{"formula": "iron(III) oxyhydroxide (FeO(OH))", "sg": "Pca21, No. 29", "xc": "a study of an altermagnet's splitting in HSE06 (with r2SCAN's k-mesh correction)", "mean AM spin splitting at the HSE06 level [eV]": 0.086}
{"formula": "ferric antimonate (FeSbO4)", "sg": "P2/c, No. 13", "xc": "a test of r2SCAN+U's magnetic order (no splitting calculated)", "mean AM spin splitting at the HSE06 level [eV]": 0.000}
{"formula": "MnCrTeO6", "sg": "Pc, No. 7", "xc": "a test of r2SCAN+U's magnetic order (no splitting calculated)", "mean AM spin splitting at the HSE06 level [eV]": 0.000}
{"formula": "Mn2GeO6", "sg": "P21, No. 4", "xc": "a test of r2SCAN's magnetic order (no splitting calculated)", "mean AM spin splitting at the HSE06 level [eV]": 0.000}
{"formula": "ZnMnF4", "sg": "P2/c", "xc": "a test of r2SCAN+U's magnetic order (no splitting calculated)", "mean AM spin splitting at the HSE06 level [eV]": 0.000}
{"formula": "Fe2GeO4F", "sg": "C2/c, No. 15", "xc": "a study of an altermagnet's splitting in HSE06 (with r2SCAN+U's k-mesh correction)", "remark": "from a coarse k-mesh", "mean AM spin splitting at the HSE06 level [eV]": 0.214}
{"formula": "TlCoCl3", "sg": "P63/mmc", "xc": "a test of r2SCAN+rVV10's magnetic order (no splitting calculated)", "mean AM spin splitting at the HSE06 level [eV]": 0.000}
{"formula": "LaCrSe3", "sg": "Pnma, No. 62", "xc": "a test of r2SCAN's magnetic order (no splitting calculated)", "mean AM spin splitting at the HSE06 level [eV]": 0.000}
{"formula": "LiCoVF6", "sg": "P42nm, No. 102", "xc": "a study of an altermagnet's splitting in HSE06 (with r2SCAN+U's k-mesh correction)", "mean AM spin splitting at the HSE06 level [eV]": 0.024}
{"formula": "MnBO3", "sg": "Pnma, No. 62", "xc": "a test of r2SCAN+U's magnetic order (no splitting calculated)", "mean AM spin splitting at the HSE06 level [eV]": 0.000}
{"formula": "CrTiO3", "sg": "Cc, No. 9", "xc": "a test of r2SCAN+U's magnetic order (no splitting calculated)", "mean AM spin splitting at the HSE06 level [eV]": 0.000}
{"formula": "Mn2FeCl6", "sg": "Pbcn, No. 60", "xc": "a study of an altermagnet's splitting in HSE06 (with r2SCAN+U+rVV10's k-mesh correction)", "remark": "from a coarse k-mesh", "mean AM spin splitting at the HSE06 level [eV]": 0.006}
{"formula": "Mg3Ni2Al2O8", "sg": "C2/m", "xc": "a study of an altermagnet's splitting in HSE06 (with PBEsol's k-mesh correction)", "remark": "from a coarse k-mesh", "mean AM spin splitting at the HSE06 level [eV]": 0.093}
{"formula": "GaCrO3", "sg": "R3c, No. 161", "xc": "a test of r2SCAN+U's magnetic order (no splitting calculated)", "mean AM spin splitting at the HSE06 level [eV]": 0.000}
{"formula": "Li2MnOS", "sg": "Imma, No. 74", "xc": "a test of r2SCAN's magnetic order (no splitting calculated)", "mean AM spin splitting at the HSE06 level [eV]": 0.000}
{"formula": "CsBa2Cr2F11", "sg": "I4/mmm, No. 139", "xc": "a test of r2SCAN+U's magnetic order (no splitting calculated)", "mean AM spin splitting at the HSE06 level [eV]": 0.000}
{"formula": "LiMn2AgSb2", "sg": "P4222, No. 93", "xc": "a study of an altermagnet's splitting in HSE06 (with r2SCAN's k-mesh correction)", "remark": "from a coarse k-mesh", "mean AM spin splitting at the HSE06 level [eV]": 0.074}
{"formula": "ilmenite cobalt titanium trioxide", "xc": "a test of r2SCAN+U's magnetic order (no splitting calculated)", "mean AM spin splitting at the HSE06 level [eV]": 0.000}
{"formula": "BaCrRuH6", "sg": "Cc", "xc": "a study of an altermagnet's splitting in HSE06 (with r2SCAN's k-mesh correction)", "mean AM spin splitting at the HSE06 level [eV]": 0.126}
{"formula": "AlCrO3", "sg": "R32", "xc": "a test of r2SCAN+U's magnetic order (no splitting calculated)", "mean AM spin splitting at the HSE06 level [eV]": 0.000}
{"formula": "RuVO4", "sg": "I41md, No. 109", "xc": "a test of r2SCAN+U's magnetic order (no splitting calculated)", "mean AM spin splitting at the HSE06 level [eV]": 0.000}
{"formula": "LiFeO3", "sg": "R3c", "xc": "a test of r2SCAN+U's magnetic order (no splitting calculated)", "mean AM spin splitting at the HSE06 level [eV]": 0.000}
{"formula": "CrSeO4", "sg": "Pm", "xc": "a test of r2SCAN's magnetic order (no splitting calculated)", "mean AM spin splitting at the HSE06 level [eV]": 0.000}
{"formula": "MnAlCl5", "sg": "C2/c", "xc": "a test of r2SCAN+U's magnetic order (no splitting calculated)", "mean AM spin splitting at the HSE06 level [eV]": 0.000}